We ran r2SCAN+rVV10 on Sr3SnO(100) [Pm-3m] on NaI(100) [Fm-3m] (remark: this method failed a lab check: work of separation) and found that its work of separation is 0.30 J/m².
When a film of RuV on a-SiO2 is calculated with r2SCAN with HSE06 band edges (remark: a learned potential made the glass; doubtful), the Schottky barrier Φp is 5.149 eV.
When Au(001) on Ta-ended Ta2N(10−11) (ε-Fe2N structure) is calculated with r2SCAN+rVV10, the work of separation is 4.15 J/m², the interfacial work of adhesion (bounded above by 2γ of the metal) is 2.79 J/m², the θc is 0 deg and the equilibrium interfacial distance d0 is 1.33 Å.
We ran r²SCAN on 4H-SiC(0001) covered by Nb3Pt and found that its interface energy is 1.59 J/m².
We ran r2SCAN+rVV10 on R-3m Y2C(10-14) on Fd-3m La2Hf2O7(110) and found that its smallest cross-interface atomic separation is 2.17 Å and its dipole-induced potential shift at the interface is 0.60 eV.
We ran r2SCAN+rVV10 on TiN(001) on Ca-ended CaZrO3(010) (orthorhombic perovskite structure) and found that its equilibrium interfacial distance d0 is 2.28 Å.
We ran r2SCAN+rVV10 on CaF2(110) [Fm-3m] on Mo(110) [Im-3m] (remark: this method missed its lab check) and found that its bulk static εzz of the film material (z along the film normal) is 7.05 and its ion-clamped dielectric constant of the film's bulk crystal perpendicular to the film plane is 2.20.
We ran r²SCAN on Y3Si5(0001)/Si(111) interface with Sb substituted for Si (impurity sheet density 1.3×10¹⁴ cm⁻²) (remark: the Fermi level reaches a band edge; a lone dopant may differ; an idealized interface; this method failed its lab check) and found that its Schottky barrier height for electrons is 0.03 eV and its Schottky barrier height for holes is 0.75 eV.
We ran r2SCAN+rVV10 on Ba4Sb2O(001) [I4/mmm] on LaBO3(101) [Pnma] and found that its work of separation is 1.18 J/m², its smallest cross-interface atomic separation is 2.66 Å and its dipole-induced potential shift at the interface is 0.64 eV.
We ran r2SCAN with hybrid band edges on the a-Al0.5Si0.5N1.17/1L WSe2 insulator-semiconductor interface (remark: a learned potential made the glass; this method failed its lab check) and found that its conduction-band offset ΔEc (Al0.5Si0.5N1.17 relative to WSe2) is 1.005 eV and its valence-band offset ΔEv (hole barrier) is 1.495 eV.
When I-42m Cu2HgGeS4(110) on Fm-3m SrSe(100) is calculated with r2SCAN+rVV10, the work of separation is 0.55 J/m², the smallest cross-interface atomic separation is 2.36 Å and the dipole-induced potential shift at the interface is 1.23 eV.
When a film of Cu(001) on Ti2N(111) (anti-rutile structure) is calculated with r2SCAN+rVV10, the work of separation is 2.69 J/m², the interfacial work of adhesion (bounded above by 2γ of the metal) is 2.69 J/m², the θc is 71 deg and the equilibrium interfacial distance d0 is 2.12 Å.
We ran r2SCAN+rVV10 on Mg(OH)2(0001) [P-3m1] on Fe(110) [Im-3m] (remark: this method missed its lab check) and found that its out-of-plane static dielectric constant of the film is 4.08.
We ran r2SCAN with HSE06 band edges on a film of crystalline Nb3Mo on a-HfO2, with 4.5 O/nm² at the interface (remark: a learned potential made the glass; doubtful) and found that its Schottky barrier Φp is 3.893 eV.
We ran HSE on B in place of Si at the interface of Ti(0001) on 4H-SiC(0001) (3.05×10¹⁴ per cm²) (remark: a lone dopant may differ; an idealized interface; the same calculation in r2SCAN failed its lab check on Si and Ge) and found that its substitutional site energy on the Si site in the interior of 4H-SiC, relative to the main interface site is 2.33 eV, its relative energy of the substitutional impurity on the Si site in the third atomic layer of 4H-SiC, referenced to the main interface site is 1.26 eV and its ΔE for Si-site substitution in atomic layer 1 of 4H-SiC, referenced to the main interface site is 0.00 eV.
We ran r2SCAN+rVV10 with HSE06 band edges on a film of Mo(110) on SrMoO4(001) (scheelite structure) and found that its Schottky barrier Φn is 0.80 eV.